Computed values

Calculations on SiGeS2 (C2) with SCAN (remark: doubtful: it includes the strain energy of another functional's geometry) yield an energy of mixing from SiS and GeS in the Imma structure of 15.56 meV/atom. With AM05, we obtain for the Mo₂V₇(100) surface (No. 12) (9.0 Å film) (remark: doubtful: it includes the strain energy of another functional's geometry) a surface energy of 3.30 J/m2. Calculations on the (010) surface of AcCN2F (P21/m) (10.3 Å film) with r2SCAN+SOC yield an electron affinity of 0.82 eV. Calculations on Rb2NbBr2I4 (C2/m) with PBEsol+DMFT yield a largest lasting moment of a d shell in the paramagnet of 0.987 μB and a largest instantaneous moment of a d shell of 1.724 μB. Calculations on a neutral silicon vacancy (V(Si)) in RuNb₂Si₂ (No. 12) (30-atom cell) with HSE06 yield a calculated gap between filled and empty levels of 0.000 eV. With mBEEF, we obtain for HfSeTe (No. 1) a density of states within about 0.4 eV of the Fermi level of 0.147 states/eV per atom. Calculations on the (001) surface of V (Fd-3m) (8.0 Å film) with TM yield a work function of 3.68 eV. As measured, V (Im-3m) has a work function of 4.3 eV (bulk). With r2SCAN+rVV10, we obtain for a substitutional manganese dopant (Mn(Cr)) in bcc Cr (1 in 32) (remark: doubtful: the cells may be in different spin or electronic states, so their differences needn't come from the stated change) a substitution energy of -7.29 eV. Calculations on a neutral arsenic vacancy (V(As)) (site 1 of 4) in Ga₄BAs₄Sb (No. 160) (40-atom cell) with vdW-DF2 (remark: doubtful: the moment doesn't fit the electron count, so bands are partly filled on this k-mesh) yield a net spin moment of the cell of 0.543 μB and a largest spin moment on one atom of 0.043 μB. Calculations on cubic double perovskite MoNiSr₂O₆ with LDA yield a net magnetic moment of 0.20 μB/atom. Calculations on the (001) surface of AlSiP3 (Pnma) (9.1 Å film) with WC yield an electron affinity of 4.79 eV. With PBE0@PBE, we obtain for the SnZrCa₂S₆(010) surface (No. 14) (14.0 Å film) an ionization energy of 7.05 eV. Calculations on germanium incorporated on the phosphorus sublattice (Ge(P)) in Ca₃Sr₃As₄P₂ (No. 189) (1 in 6) with DSH (remark: doubtful) yield a calculated widest gap near the Fermi level of 0.298 eV, a calculated gap between filled and empty levels of 0.298 eV and a net spin moment of the cell of 1 μB. Calculations on PdRb₂BrCl₂I (No. 38) with rVV10 (remark: doubtful) yield a hole mass (harmonic mean over directions) of 1.959 m_e. With PBEsol, we obtain for Zr4TiZn (Cmmm) a bulk modulus of 101 GPa. Calculations on Bi substituting for As in LiFeAs2O7 (C2) (1 in 6) with AM05 (remark: doubtful: it includes the strain energy of another functional's geometry) yield a substitution energy of 1.96 eV.